compound	space group	case	theory	remark	Seebeck coefficient at 300 K (doping 1e+18 per cm³) [μV/K]	Seebeck coefficient at 300 K (doping 1e+19 per cm³) [μV/K]	Seebeck coefficient at 300 K (doping 1e+20 per cm³) [μV/K]	Seebeck coefficient at 300 K (doping 1e+21 per cm³) [μV/K]
pyrite-type SiP2	Pa-3	holes	r²SCAN+SOC	The undoped crystal's own electrons and holes change the coefficient by 10 μV/K or more up to 10²¹ per cm³ at 300 K, up to 10²¹ at 600 K and up to 10²¹ at 900 K, and the second set's often at heavier doping and lower temperature too. Those values hang on the overlap, and on giving electrons and holes the same relaxation time. r2SCAN can close a real gap. HSE06 gives these bands no gap	8	8	8	7
Sc2O2S	P-3m1	hole transport	HSE06+SOC	-	578	382	202	57
YOF	Pnma	electrons in the conduction band	HSE06+SOC	-	-413	-222	-76	-58
YSiF7	P21	hole transport	r²SCAN+SOC	The holes are so heavy that they may hop rather than move in bands, which the calculation assumes	839	641	442	244